DFT results

Formula	Space group	Case	Method	Formation energy [eV]
In5Ga3As4Sb4	P1	neutral As vacancy (site 3 of 4), 32-atom cell, from the pure elements	r2SCAN meta-GGA	2.19